Computed values

We ran revPBE on a neutral As-site vacancy (site 1 of 6) in Ga₅Al₂PAs₆ (space group R3m, rhombohedral) (42-atom simulation cell, with respect to the elemental phases) (remark: doubtful: it includes the strain energy of another functional's geometry) and found that its E_f is 2.93 eV.